Computed values

[DFT-r2SCAN] wurtzite AlN (P63mc), As on Al's site, charge -1, 1 unpaired electron: As-N bond length (2 nearest N atoms) = 1.96 Å, force constant k of the As–N stretch (2 nearest N atoms) = 8.1 eV/Å², interatomic distance r(As–N) to the 3rd closest N atom = 2.49 Å, spring constant for stretching between arsenic and the 3rd closest nitrogen atom = 2.7 eV/Å², 4th shortest As–N interatomic distance = 2.54 Å, As–N stretching force constant for the 4th nearest N atom = 0.9 eV/Å²